DFT results

We ran BLYP on cubic Ag3Zn [Pm-3m] (remark: doubtful) and found that its D(E) averaged from about 0.2 eV below to about 0.2 eV above EF is 0.305 states/eV per atom.

When a 2D sheet of ordered Sb2S1.5Te1.5 is calculated with r2SCAN, the ionisation energy is 4.98 eV.

Experiment gives unstrained BaS (NaCl structure, Fm-3m) a smallest direct gap of 3.94 eV (2 K, at X). When rock-salt BaS (uniaxial [001] strain of +2%, laterally clamped) is calculated with HSE06, the computed Eg^dir is 3.336 eV.

We ran vdW-DF2 on cubic BaO3Sn [Pm-3m] (uniaxial [111] strain of +1%, laterally clamped) and found that its lowest zone-center optical phonon frequency (negative if imaginary) is 101.6 cm-1.

We ran PBEsol on rhombohedral ordered SnTe0.75Se0.25 [R3m] and found that its mean atomic volume is 30.4 Å^3/atom.

We ran PET-MAD-S 1.6 (machine-learned potential) on HfTaAl2 [P3m1] and found that its elastic modulus C11 is 127.6 GPa, its elastic modulus C12 is 162.8 GPa, its elastic modulus C13 is 63.28 GPa, its elastic modulus C33 is 249.1 GPa and its elastic modulus C44 is 21.00 GPa.

We ran LAK on tetragonal C2CrMo [P4/mmm] and found that its magnetic moment per atom is 0.52 μB per atom.

When trigonal HgNi2Se3 [P-3m1] is calculated with PET-OMat-S (machine-learned potential), the arithmetic mean of the Voigt and Reuss shear moduli is 17.46 GPa, the modulus of elasticity (Hill average) is 46.13 GPa, the elastic modulus C11 is 90.21 GPa, the elastic modulus C12 is 34.05 GPa, the elastic modulus C13 is 25.96 GPa and the elastic modulus C33 is 51.84 GPa.

When trigonal Ir3Pt18V7 [P-3m1] is calculated with PBE, the magnetic moment per atom is 0.24 μB per atom.

When tetragonal ordered Ba0.5Ca0.5TiO3 [P4/mmm] is calculated with optB88-vdW, the average electron effective mass is 0.57 m0.

We ran CHGNet 0.3.0 (machine-learned potential) on orthorhombic O5SnW [Pmm2] (remark: doubtful) and found that its arithmetic mean of the Voigt and Reuss shear moduli is 75.07 GPa, its modulus of elasticity (Hill average) is 193.8 GPa, its Hill-averaged Poisson ratio is 0.290, its polycrystalline longitudinal elastic wave velocity vl is 6.070 km/s, its transverse wave speed cT in a polycrystalline solid is 3.299 km/s and its Debye temperature derived from elastic moduli is 464.1 K.

When Sr2HfTiO6 [P4/mmm] (at 12 GPa) is calculated with LDA, the average electron effective mass is 0.54 m0.

We ran r2SCAN on orthorhombic ordered Zr0.25Ti0.75Si0.5Ge0.5 [Pmm2] and found that its D(E) averaged from about 0.2 eV below to about 0.2 eV above EF is 0.437 states/eV per atom.

We ran optB88-vdW on tetragonal InKSe2 [P-4m2] (remark: without LO-TO splitting) and found that its highest Γ-point phonon frequency is 214 cm-1.

We ran r2SCAN on cubic F6K2Sn [Fm-3m] and found that its mean atomic volume is 16.5 Å^3/atom.

When CuScSn2O6 [Amm2] is calculated with SevenNet-0 (machine-learned potential), the heat of formation is -1.58 eV per atom.